Simulation summary

- Au [Fm-3m], Co on Au's site: RPBE solute local moment 2.0 μ_B, defect-induced magnetic moment change ΔM 2.0 μ_B
- RuAl [Pm-3m], O_i diffusion, under 1 bar of O2, as if the solution stayed dilute and no compound formed: RPBE + harmonic transition-state theory on rescaled r2SCAN geometries and vibrations (remark: not checked against measurements; beyond the dilute limit, so only a formal value) log₁₀ of the permeability Φ (atoms m⁻¹ s⁻¹) at 100 °C 3.0
- a-SiCN:H with 21 at.% H (modeled as Si46N32C26H28), reaction Si-H + HF → Si-F + H2 of one molecule with one Si-H bond, at one 1.48 Å bond picked for a low product, with the attacked Si bonded to 1 H and 3 N, and the leaving H to 1 Si: transition-state theory on r2SCAN+rVV10 (remark: not checked against measurements; the glass is a bond-switching model; this glass's gap and easiest reactions may be those of defects; no tunnelling or back reaction) log10 of the first-order rate constant in s⁻¹ at 400 °C for a molecule adjacent to the bond 0.7, common logarithm of the rate per bond in s⁻¹ at sorption equilibrium with 1 bar of gas at 400 °C -2.9, log10 of the first-order rate constant in s⁻¹ at 900 °C for a molecule adjacent to the bond 5.9, common logarithm of the rate per bond in s⁻¹ at sorption equilibrium with 1 bar of gas at 900 °C 0.9
- hydrogen interstitial (H_i) in a-In-Ga-Zn-O with In:Ga:Zn = 5:1:3: HISS (remark: a learned potential made the glass; not checked against measurements; some of its traps are shallow in r2SCAN, and may ionise in a larger cell) standard deviation among sites of the energy of the hydroxyl form with two neighbouring trapped electrons minus that of the hydride form in the -1 charge state 0.35 eV
- gaseous SnFBr3⁺, doublet, cation of: tribromofluorotin: ωB97X-D3(BJ) max. bond angle Br-Sn-F 117 °
- ZrO2:La,Ga (P21/c monoclinic), La on 6.25% and Ga on 6.25% of cation sites, compensating vacancies on 3.12% of O sites, stress-free, one quasi-random Zr28La2Ga2O62 cell: r2SCAN+rVV10 (remark: not checked against measurements) bulk modulus (Voigt–Reuss–Hill average) 162 GPa, Hill shear modulus, GH 77 GPa
- a-HfO2 slab with 6.7 surface OH per nm², HfCl4 adsorbed on a full inhibitor layer of hexanethiol (bound by HexSH + OH* → C6H13S* + H2O; 4.2 per nm²), less one molecule per cell,, 1.19 nm² cell: rev-vdW-DF2//r2SCAN+rVV10 (remark: not checked against measurements; includes a rearrangement of the surface; one patch of a glass that a learned potential made) E_ads of the molecule (negative = bound) -1.48 eV
- gas-phase reaction Zn(C2H5)(acac) → Zn(C2H5) + acac, acac: acetylacetonate: a collision-limit estimate on ωB97M-V//PBE0-D3(BJ) with Lindemann falloff (remark: not checked against measurements) common logarithm of an upper bound to k in s⁻¹ at 300 °C, N2 bath gas at 100 Pa -16.5
- the 180° domain wall on (10-10) in wurtzite GaP, the zigzag inversion boundary IDB*, at +3% biaxial strain across the polar axis: HSE06 on r2SCAN+rVV10 geometries (remark: not checked against measurements; small changes of the gap are unreliable) theoretical band gap (of a single domain, on the supercell's k-mesh) 1.55 eV, theoretical band gap (with the walls, on the supercell's k-mesh) 1.50 eV, ΔE_VBM relative to a single domain 0.05 eV, ΔEc relative to a single domain 0.00 eV
- InGaZnO4 in a low-density amorphous state at 5.24 g/cm³, In atom (bonded to 6 O at 2.10 to 2.38 Å), defect-free, quenched sample 5: r²SCAN (remark: such values missed their lab check, which had only other elements; a learned potential made the glass; the sign means little, as η is near 1) quadrupole coupling constant C_Q of ¹¹⁵In -188 MHz, quadrupole asymmetry parameter η 0.93
- pair of neutral Fe and Cs atoms in vacuum, lowest electronic state found: scalar-relativistic r2SCAN energy of the second-lowest electron configuration found relative to the lowest at r = 2.6 Å 0.12 eV
- alpha-cristobalite SiO2 (101) surface carrying 4.9 × 10¹⁴ NH2/cm², band of the N-C stretch of CH3 bonded to N (mixed with the C-C stretch of CH3 bonded to C; the lower in wavenumber of 2 such; one mode per cell) at the reacting site after the step N-H* + Hf(NEtMe)4 → N-Hf(NEtMe)3* + HNEtMe, 1.6 nm² cell: r2SCAN+rVV10 (remark: not checked against measurements; one of several forms of this termination; the product may have lower forms) per-cell infrared absorption intensity for light polarized normal to the surface 1.6 km/mol
- non-crystalline In–Ga–Zn oxide with [In]:[Ga]:[Zn] = 1:3:2, Ga atom (neighbours O at 1.81, 1.84, 1.85 and 1.87 Å; nearest metal Zn at 2.99 Å), defect-free, quenched sample 4: r²SCAN (remark: not checked against measurements; a learned potential made the glass) initial-state Ga 1s core-level shift (CLS) from the mean Ga binding energy in the defect-free film -0.57 eV
- Cl-covered Si0.5Ge0.5(100)(2×1) (two Cl per dimer, one on each atom), recoil ejection of GeCl from the surface, kick along the outward normal to the group GeCl as a whole, which has 2 Ge-Ge and 1 Ge-Si bonds to the surface and whose Ge lies 2.05 Å below the highest atom, 1.22 nm² cell at 0 K: r²SCAN mean length of its Ge-Ge bonds to the surface (before the kick) 2.45 Å, Ge–Si distance (bond to the surface, before recoil) 2.47 Å, Ge-Cl bond length within the group (before the kick) 2.17 Å, total QTAIM charge of the group prior to recoil -0.11 e
- Si, substitutional Nb dopant (NbSi), charge +1, atom: Si with 3 Si at 2.42 Å and 1 Nb at 2.77 Å, 2.8 Å from the defect: PBEsol ΔSCF on r2SCAN geometries (remark: such values missed their lab check; one k-point can split like atoms by about 0.3 eV; the frozen core may make Si's shifts 10 to 20% too large) Si 2p BE shift vs. pristine crystal 0.23 eV
- Dy2O3 [Ia-3], La on Dy's site, on the 8a site with 6 O neighbours at a mean 2.28 Å: r²SCAN Q_Bader(La), q = 0 2.10 e, Q_Bader(La), q = -1 1.74 e
- bare bixbyite In2O3(111), reaction MoO2Cl2 → MoO2Cl* + Cl* (dissociative adsorption), 1.78 nm² cell: RPBE//r2SCAN+rVV10 (remark: not checked against measurements) adsorption energy of the reactant before it reacts (negative values mean binding) -0.33 eV, overall reaction energy, from the separated reactants to the product -1.29 eV, reaction energy at the most stable site found, from separated reactants to product -1.38 eV
- Os [P63/mmc], isolated 0.47 nm thick (10-10) slab, 4 atomic layers, both faces Os-terminated and cut 0.79 Å above the next layer, 300 K, current along [0001]: RPBE on rescaled r2SCAN geometries (remark: not checked against measurements) Sharvin conductance per unit width with EF shifted by -0.2 eV 9.86 G₀/nm, Sharvin conductance per unit width with EF shifted by -0.1 eV 9.21 G₀/nm, Sharvin conductance per unit width with EF shifted by +0.1 eV 10.3 G₀/nm, Sharvin conductance per unit width with EF shifted by +0.2 eV 9.27 G₀/nm
- β-Si3N4(0001) slab terminated by 6.0 NH2 and 6.0 NH per square nanometer of surface, N atom (in H4HfN2; bonded to 2 H and Hf; one of 2 alike) of the adsorbed product of the step N-H* + N-Hf(NH2)3* → (N)2Hf(NH2)2* + NH3 (earlier: HfCl4 binds at N-H and loses Cl as HCl, then NH3 replaces the grafted group's Cl with NH2, releasing HCl (three times)), coverage 0.67 per nm²: r2SCAN ΔSCF on r2SCAN+rVV10 geometries (remark: its lab check passed, but had no case like this; the product may have lower forms) N 1s core-electron binding energy (CEBE) from the adsorbate-free substrate's vacuum level on a scale anchored to one measured line 401.39 eV, EB(N 1s) − EB(substrate N 1s) 0.97 eV, N 1s BE shift from the substrate line (initial-state part only) 0.19 eV, N 1s final-state shift vs. the substrate line 0.78 eV
- bare Cu(111) slab, surface Cu atom (bonded to 9 Cu, and to Ge of the adsorbate; 0.1 Å below the adsorbate-free surface's top heavy atom) beside reacted GeBr4 (split into Br2Ge (on Cu) and 2 × Br (on Cu)), coverage 1.14 per nm²: r2SCAN on r2SCAN+rVV10 geometries (remark: other products may be lower) initial-state Bader charge of Cu (no core hole) -0.13 e, Bader charge on Cu in the core-hole state, including the charge of the hole 0.36 e
- Rh(acac)2 adsorbed on Si-terminated MnP-type RhSi(011) (axes b < a < c), acac: acetylacetonate: RPBE//rev-vdW-DF2 (remark: the same calculation in rev-vdW-DF2 missed its lab check) E_f (vs. Rh(s), CH4(g), H2O(g), H2(g)) 11.92 eV
- vacancy-compensated Zn-doped ZrO2 (monoclinic, P21/c) with 3.12% Zn on cation sites and 1.56% vacancies on O sites, clamped to the polar phase's (111) plane at +2% biaxial strain, in its own lowest orientation, one quasi-random Zr31ZnO63 cell: HSE06 on r2SCAN+rVV10 geometries (remark: not checked against measurements) theoretical band gap (counting any defect levels) 5.11 eV
- amorphous In-Ga-Zn oxide (In:Ga:Zn = 3:1:1), In atom (bonded to 7 O; 2.93 Å from the defect) at interstitial H (charge -1; as a hydroxyl; nearest metals In at 2.5 Å, In at 2.6 Å, In at 2.7 Å, Zn at 2.8 Å and In at 2.8 Å): r²SCAN (remark: not checked against measurements; a learned potential made the glass; metals trap two of the electrons, and in HSE06 such forms are almost never as stable as charge +1; includes a lasting rearrangement of the glass; without the cell's charged background, about 0.2 eV higher per unit of positive charge; with the core hole its sign may differ) initial-state In 1s core-level shift (CLS) from the mean In binding energy in the defect-free film 0.35 eV, defect-induced initial-state shift in the In 1s binding energy of the same atom 0.11 eV
- bare (0001) surface of α-Al2O3, Zn atom (bonded to 2 C, and to O and Al of the surface) of intact adsorbed ZnEt2, coverage 0.73 per nm²: PBEsol ΔSCF on r2SCAN+rVV10 geometries (remark: not checked against measurements; at best metastable, as a reacted form is lower) core-level Zn 2p3/2 binding-energy shift (relative to Zn bonded to 2 C in gaseous ZnEt2) -0.77 eV